First-principles data

Crystal, Symmetry, Case, Method, Unit-cell edge length a [Å], Length of lattice vector c [Å], Average of the 12 shortest interatomic distances from the doping site [Å], Relative variation of the volume per atom [%]
tetragonal CsAuH3 (cesium gold hydride), "I4/mmm, tetragonal", "strontium atom occupying a cesium lattice site, substitution level 1/6", DFT (r2SCAN), 6.240, 8.904, 2.977, -7.280